Calculations on rutile GeO2 (P42/mnm) with a 2.08% W fraction on the Ge sublattice (7.5×10²⁰ cm⁻³) (periodic array of neutral dopants, at the undoped r2SCAN lattice, site symmetry mmm, no spin-orbit coupling) with TASK on r²SCAN geometries (remark: not checked against measurements; another form is close in energy, and other methods may prefer it) yield a theoretical centroid of the second-lowest majority-spin W-d-derived gap state relative to E_VBM of 3.07 eV, a theoretical bottom of the second-lowest majority-spin W d level in the gap (above the valence band edge) of 3.06 eV, a theoretical top of the second-lowest majority-spin W d level in the gap (above the valence band edge) of 3.07 eV, a filling of the second majority-spin W d level in the gap, counted from the bottom of 100 % and a share on W of the second-lowest majority-spin W d level in the gap of 70 %.
Calculations on the gas-phase dissociative ionization e⁻ + Ni(allyl)(hfac) → Ni(hfac)⁺ + allyl + 2 e⁻ (hfac: hexafluoroacetylacetonato) with ωB97M-V//ωB97X-D3(BJ) (remark: not checked against measurements) yield a thermochemical threshold at 0 K of 10.77 eV.
Calculations on the reaction Al(NMe2)2* + F* + HNMe2(g) → Al(NMe2)3* + HF(g) at a top Al atom (originally bonded to 6 F) on alpha-AlF3 (01-12), 6-fold coordinated site (1.92 nm² cell) with ωB97M-V//r²SCAN+rVV10 (remark: not checked against measurements; a state may be metastable) yield a ΔE_uptake of the ligand of 1.16 eV.
With ωB97M-V/SMD//B3LYP-D4, we obtain for the wet-etch step in which HF in water breaks the Si-Ge bond of the SiGe cluster model SiH(GeH3)F-GeH3 (3 further explicit waters, etchant at 1 mol/L, associative path) (remark: this method missed its lab check) a G_rel of the 1st intermediate (adduct, T = 25 °C, referenced to separated reactants) of 29.0 kJ mol⁻¹.
With PBEsol, we obtain for polar orthorhombic (Pca21) ZrO2 with Y on 12.5% of the cation sites and compensating vacancies on 3.12% of the O sites ((001) film at +2% biaxial strain, one quasi-random Zr28Y4O62 cell, uniform polarization reversal with the polar and spacer layers swapping roles) (remark: not checked against measurements; a more distorted form of the stress-free polar phase is lower) a polarization switching barrier of 19.5 meV per formula unit, an energy of the polarization-reversed state with respect to the starting state, for a fixed dopant arrangement of 17.2 meV per formula unit and a spontaneous polarisation along c, taken as half the switched charge of 38.4 μC cm⁻².
Calculations on a Si_B-Va_N pair in zinc-blende boron nitride (charge -1, spin 1/2, about C1 symmetry, nucleus: B with 3 N at 1.54 to 1.62 Å and 1 Si at 2.00 Å, 2.72 Å from the atom with the most spin) with r²SCAN on HSE06 geometries (remark: in a test radical the isotropic part was over 25% off the all-electron value) yield an isotropic hyperfine parameter a for ¹¹B of 32.7 MHz and a ¹¹B anisotropic hyperfine constant b (A∥ = a + 2b) of 5.14 MHz.
With rev-vdW-DF2, we obtain for the band of the O-H stretch of OH bonded to Hf (2 modes per cell) at the reacting site before the step O-Hf(NEtMe)(OH)2* + H2O → O-Hf(OH)3* + HNEtMe (earlier: Hf(NEtMe)4 binds at O-H and loses NEtMe as HNEtMe, then H2O replaces the grafted group's NEtMe with OH, releasing HNEtMe (twice)) on α-cristobalite SiO2(101) with 4.9 single silanols per nm² (1.6 nm² cell) (remark: such values missed their lab check in r2SCAN+rVV10) an intensity-weighted band centre (harmonic) of 3718 cm-1.
Calculations on an O atom (bonded to 2 Ga and 1 Zn; 2.47 Å from the defect) at an O vacancy holding one H (charge -1; as H on metal; the missing O was bonded to 2 Ga and 1 Zn; nearest metals Ga at 1.6 Å, Ga at 1.6 Å, Zn at 2.3 Å, Ga at 2.9 Å and Ga at 3.1 Å) in amorphous gallium zinc oxide with an atomic Ga:Zn ratio of 5:1 with r2SCAN (remark: such values missed their lab check; a learned potential made the glass; metals trap two of the electrons) yield a ¹⁷O NMR quadrupolar coupling parameter C_Q of 5.65 MHz and a ηQ of 0.36.
With HSE06, we obtain for a Ca_Hf-Cu_i pair in m-hafnium(IV) oxide (charge 0, spin 1/2, about C1 symmetry, nucleus: Cu with 4 O at 1.90 to 1.94 Å, 1 Ca at 2.52 Å and 1 Hf at 2.58 Å, part of the defect and with the most spin) (remark: transition-metal guests' couplings missed their lab check; much of the isotropic part may be the PAW potential's error; the orbital term is left out, and may be large) a ⁶³Cu A-tensor eigenvalue with the smallest absolute value of -101 MHz, an intermediate-magnitude principal value of the ⁶³Cu hyperfine tensor of -109 MHz, a principal copper-63 hyperfine component of greatest magnitude of -891 MHz and a core-electron part A1c of the ⁶³Cu contact hyperfine coupling of -197 MHz.
With LAK on r²SCAN geometries, we obtain for a Zn atom (bonded to 4 O at 1.94 to 2.03 Å) (the highest in coupling of 3 such) in amorphous indium zinc oxide with an atomic In:Zn ratio of 1:5 (defect-free, quenched sample 6) (remark: such values missed their lab check; a learned potential made the glass) a ⁶⁷Zn quadrupolar coupling constant C_Q of 26.7 MHz.
Calculations on Sr on Si's site in diamond cubic Si (space group Fd-3m) (charge +1, 1 unpaired electron, Sr relaxed off the site, no free-carrier scattering, 1e20 defects/cm³) with HSE06 (partly with r²SCAN force constants) + T-matrix and Boltzmann transport (remark: the same calculation in r2SCAN missed its lab check on dopants that give free carriers; leaves out scattering by the defect's spin or reorientation; rough, as its spin state depends on the k-points; rough, as an atom is too loosely held to be harmonic) yield a phononic thermal conductivity kph at 200 K of 62.2 W/mK, a phononic thermal conductivity kph at 400 K of 39.2 W/mK and a phononic thermal conductivity kph at 600 K of 30.2 W/mK.
Calculations on an O atom (bonded to 1 In and 2 Zn; to 2 In and 1 Zn without the defect; 3.67 Å from the defect) at interstitial H (charge -1; as a hydroxyl; nearest metals In at 2.5 Å, Zn at 2.5 Å, Zn at 2.6 Å, Zn at 2.6 Å and Zn at 2.7 Å) in amorphous indium zinc oxide with an atomic In:Zn ratio of 1:3 with LAK on r²SCAN geometries (remark: such values missed their lab check; a learned potential made the glass; it may ionize in a larger cell; metals trap two of the electrons, and in HSE06 such forms are almost never as stable as charge +1; includes a lasting rearrangement of the glass) yield a ¹⁷O NMR quadrupolar coupling parameter C_Q of -4.64 MHz.
With PBEsol on r²SCAN+rVV10 geometries, we obtain for an unsupported (101) nanosheet comprising 6 cationic layers of t-Hf0.5Zr0.5O2 (P42/nmc) (indexed on a 3.6 × 3.6 × 5.2 Å cell, Hf and Zr in alternate planes, bare, doped with 2 Lu for Hf and 1 O vacancy per 45 Å² cell, dopants in the middle layers) (remark: not checked against measurements; the doped film is only metastable; includes a rearrangement of a face) a solution energy of Lu taking up bixbyite Lu2O3 and giving off monoclinic HfO2 of -0.110 eV per Lu and an absolute value of the change in the vacuum potential jump on dopant incorporation of 0.37 eV.
With ωB97X-D3(BJ), we obtain for the vapor-phase oxidative addition (OA) step MoCl4 + H2S → MoH(SH)Cl4 a singlet TS entropy relative to isolated reactants (T = 298 K, p = 1 bar) of -161.2 J/(mol K) and a zero-point energy of the singlet transition state relative to the separated reactants of 6.7 kJ mol⁻¹.
Calculations on the reaction La-O + CH3OH → La-OCH3 + H-O of one molecule with one La-O bond in a-La2Si2O7 (at one 2.16 Å bond picked for a low transition state and for a low product, with the attacked La bonded to 6 O, and the leaving O to 3 La at angles of 127° and 138° to the bond) with PBE0-D3(BJ) on r²SCAN+rVV10 geometries (remark: a learned potential made the glass) yield a theoretical Γ-point band gap of the cell before the molecule is introduced of 6.68 eV.
With a mean-field microkinetic model on RPBE//rev-vdW-DF2 (worse than guessing on published processes), we obtain for nickel thermal ALD on the Ni(111) surface by alternating Ni(CO)4 and (CH3)3CNH2 pulses (doses: 10 Pa for 2 s then 100 Pa for 10 s, with 5 s purges) (remark: this model missed its lab check; the model has no sink for the precursor's carbon, so any that stays limits growth; unlimited, CVD-like growth from an endless supply of gas) a net areal density of Ni atoms added per cycle at 100 °C of 740 atoms/nm².
With BEEF-vdW on rev-vdW-DF2 geometries, we obtain for an ordered monolayer of the thiol C6HF5S (R-SH → RS* + ½ H2, R = pentafluorophenyl) on bare NiAl(110) (4.33 molecules per nm², 2 per cell) (remark: not checked against measurements) a reaction energy per molecule relative to the uncoated surface and gas-phase molecules (negative = favorable) of -0.91 eV and a substrate work function before coating of 4.89 eV.
Calculations on two WSSe layers in AbA AbA stacking, the top one Se-W-S and the bottom one S-W-Se from below (under a vertical pressure of 2 GPa, sites lettered from the bottom, anions in capitals) with HSE06-D3(BJ) on r²SCAN+rVV10 geometries (remark: not checked against measurements; sensitive to the layer spacing, which this method didn't relax) yield a ΔH relative to AbA BcB of 191.81 meV per unit cell.
Calculations on a Cl_O-F_O pair in monoclinic zirconium(IV) oxide (space group P2_1/c, No. 14) (charge +1, spin 1/2, on the O site with 3 Zr at a mean 2.09 Å and the O site with 3 Zr at a mean 2.09 Å, about C1 symmetry, nucleus: Zr with 5 O at 2.11 to 2.21 Å, 1 F at 2.30 Å and 1 Cl at 2.45 Å, with the most spin) with HSE06 (remark: hardly checked against measurements for such a metal; much of the isotropic part may be the PAW potential's error; the isotropic part is numerically unsure by about 3 MHz; the orbital term is left out, and may be large; the isotropic part lacks core polarization) yield a ⁹¹Zr Fermi contact term A_iso of 90.7 MHz.
With ωB97M-V/SMD//B3LYP-D4 with no outer waters, we obtain for the aqueous conversion of [FeBr(H2O)5]⁺ (octahedral, quintet) to [FeBr(H2O)4]⁺ (trigonal bipyramidal, quintet) (balanced by liquid water) (remark: not checked against measurements) a ΔG° at 25 °C of 10.5 kJ mol⁻¹.
Calculations on Hf on Ga's site in zinc-blende GaAs (space group F-43m) (charge 0, spin 1/2, about D2 symmetry, nucleus: Ga with 4 As at 2.44 to 2.45 Å, 8.04 Å from the atom with the most spin, mean of 4 alike) with HSE06 (remark: the isotropic part lacks core polarization) yield a Fermi contact term for ⁶⁹Ga of 9.94 MHz and a ⁶⁹Ga anisotropic hyperfine parameter b (A∥ = a + 2b) of 0.36 MHz.
Calculations on a Ga atom (bonded to 4 O; 3.21 Å from the defect) at an O vacancy holding two H (charge 0; as two H on metals; the missing O was bonded to 2 Ga and 1 Zn; nearest metals Ga at 1.7 Å, Ga at 1.9 Å, Zn at 2.0 Å, Zn at 3.0 Å and Ga at 3.1 Å) in amorphous gallium zinc oxide with an atomic Ga:Zn ratio of 2:1 with r2SCAN (remark: such values missed their lab check; a learned potential made the glass) yield a C_Q (e²qQ/h) of ⁷¹Ga of -12.6 MHz and a ηQ of 0.68.
With ωB97M-V//ωB97X-D3(BJ), we obtain for the gas-phase dissociative ionization e⁻ + Mn(OH)(Me-amd) → Mn(OH) + Me-amd⁺ (rearranged) + 2 e⁻ (Me-amd: N,N'-dimethylacetamidinato) (remark: not checked against measurements) a thermochemical threshold at 0 K of 12.08 eV.
With HSE06, we obtain for H_i near HfO2/In-terminated InP(001) (6.2 Å into the InP from interface 2, the lower cation-terminated (001) face of InP against HfO2, bonded to 1 P at charge +1, bonded to 1 In at charge -1) (remark: one site in one model) a total spin moment in charge state 0 of 1 Bohr magnetons, a nearest-neighbor distance of the H atom, to P, charge state 0 of 1.452 Å, an IAO atomic charge of H for the defect in charge state 0 of -0.01 e and a Hirshfeld spin on the main spin-bearing atom, In, q = 0 of 0.32 Bohr magnetons.